[r²SCAN+rVV10] trigonal Ti6NaCl16 (No. 164): formation energy = -2.0 eV/atom
[r²SCAN+rVV10] tetragonal Cs2PdBr4 (cesium tetrabromopalladate) (No. 139), non-spin-polarized: formation energy = -1.4 eV/atom
[r²SCAN+rVV10] RaBaPb (Pnma): formation energy = -0.7 eV/atom
[r2SCAN] tetragonal In3Ho5 (No. 127): formation energy = -0.5 eV/atom
[r2SCAN] MoNiSi (Cmcm): formation energy = -0.5 eV/atom
[r2SCAN] cubic CdRuY4 (No. 216): formation energy = -0.3 eV/atom
[PBE] tetragonal CrBaI4 (No. 109): formation energy = -1.0 eV/atom
[HSE06] tetragonal Y2LuO4I (No. 123): formation energy = -3.2 eV/atom
[r2SCAN] trigonal Hg3Rb2F9 (No. 164): formation energy = -1.9 eV/atom
[r2SCAN] hexagonal AlOs3Zr2 (No. 194): formation energy = -0.5 eV/atom
[r2SCAN] rhombohedral NbSc2LiC2 (No. 166): formation energy = -0.5 eV/atom
[r2SCAN] monoclinic GaZnLiO3 (No. 14): formation energy = -2.0 eV/atom
[PBE] orthorhombic LuCN2Cl (No. 69): formation energy = -1.2 eV/atom
[r2SCAN] cubic Mg3Y (No. 221): formation energy = -0.1 eV/atom
[HSEsol] tetragonal HfHgCu2Te4 (No. 111): formation energy = -0.5 eV/atom
[r²SCAN+U] tetragonal FeOCl (iron(III) oxychloride) (No. 109): formation energy = -1.2 eV/atom [experiment: FeOCl (Pmmn): formation enthalpy -99.1 kcal/mol (298 K)]